First-principles data

formula & space group & system & functional & remark & result \\
\hline
Al$_4$As$_3$P & Pm, #6 & - & DFT-PBE & - & volume per atom 23.7 Å3/atom \\
LaYAl$_6$ (11$\bar{2}$0) & P$\bar{6}$m2, #187 & t$_{film}$ = 9.6 Å & DFT-PBEsol & - & average DOS within approximately ±0.2 eV of the Fermi level 0.578 states/eV per atom \\
WMo$_2$ (001) & Cmcm, #63 & t$_{film}$ = 8.9 Å & DFT (LDA) & - & work function 4.59 eV \\
GaSc$_3$N$_4$ & P$\bar{4}$3m, #215 & neutral Sc vacancy defect (Vac$_{\mathrm{Sc}}$), simulation box of 32 atoms & DFT-PBE & - & total spin moment m$_s$ of the cell 3 μ_B; maximum spin magnetic moment on a single atom 0.549 μ_B \\
Na$_3$Ba$_3$BiP$_2$ & P$\bar{6}$, #174 & - & PBE+D3(BJ) & - & volume per atom 30.5 Å3/atom \\
CuInTe2 & I-42d & Sn substituting for In, 1 in 8 & MACE-MPA-0 (machine-learned potential) & - & energy of substitution 0.66 eV \\
GeSi$_3$ & R3m, #160 & Ge-site Al (Al$_{\mathrm{Ge}}$), 1 out of 7 & SCAN & doubtful: it includes the strain energy of another functional's geometry & energy of substitution 0.90 eV \\
Ga$_5$AlSb$_6$ & Pm, #6 & - & DFT (LDA) & - & formation enthalpy -0.12 eV per atom \\